Calculated properties

compound; space group; case; theory; remark; result; experimental value
CuBiSe₂; R3m, rhombohedral; -; PBE; -; enthalpy of formation -0.11 eV/atom; CuBiSe2 (phase not stated): formation enthalpy = -105.9 kJ/mol (298 K, EMF)
Cr₅B₂Si; I4/mcm, tetragonal; -; WC; doubtful: it includes the strain energy of another functional's geometry; enthalpy of formation -0.41 eV/atom; -
Ti₂Mn₆B₅; R3̄m, rhombohedral; -; PBE; -; enthalpy of formation -0.21 eV/atom; -
niccolite (nickel monoarsenide); -; -; PBEsol; without LO-TO splitting; ω_max(Γ) 298 1/cm; -
lead(II) selenite (PbSeO₃); -; two-dimensional (2D) nanosheet, both in-plane lattice constants changed by +1.5%; PBEsol; -; electron affinity (EA) 2.34 eV; -
tetragonal BiOI; P4/nmm; -; PBE+D3(BJ); -; total (electronic + ionic) dielectric constant 44.0; -
InAl₂As₃; P3m1, trigonal; +2.4% uniaxial deformation along [0001]; PBE0; -; calculated VBM–CBM gap 2.08 eV; -
TaRuIrCo; Pmmm, orthorhombic; +1.6% uniaxial deformation along [100]; PBEsol; -; volume 13.7 A^3/atom; -
Pb₂HfTiO₆; I4mm, tetragonal; -; PBEsol; without LO-TO splitting; ω_max(Γ) 812 1/cm; -
ZrSSe; -; two-dimensional (2D) nanosheet, both in-plane lattice constants changed by +2%; GFN1-xTB (tight binding); -; electron effective mass 1.21 mₑ; -
TaWSe₄; P6̄m2, hexagonal; under biaxial strain of +1.5% in the (0001) plane; PBE+D3(BJ); -; "DOS near E_F (about ±0.2 eV) 0.421 states/eV per atom; strain energy E_s 5.840 meV per atom; ⟨σ_∥⟩ (tension positive) 3.136 GPa"; -
L12 Fe₃Ni; Pm3̄m, cubic; under an applied pressure of 3 GPa; PW91; -; net spin moment 2.05 μB/atom; -
K₄CoNi₃F₁₂; Im3̄m, cubic; -; PBE+U; -; volume 13.6 A^3/atom; -
Ti₂TaNbN₄; P2/m, monoclinic; -; PBE; -; "unit-cell parameter a 5.300 Å; unit-cell parameter b 3.054 Å; unit-cell parameter c 5.338 Å; volumetric mass density 8.667 g/cm^3; nearest-neighbor distance averaged over all atoms 2.148 Å; β angle of the conventional unit cell 109.3 deg"; -
Zn₃Al₂Ge₃N₈; Pm, monoclinic; -; PBE; -; DOS near E_F (about ±0.4 eV) 0.138 states/eV per atom; -
La2CoCuSb4; P-4m2; +0.75% biaxial strain in the (001) plane; MACE-MPA-0 (machine-learned potential); -; volume 25.2 A^3/atom; -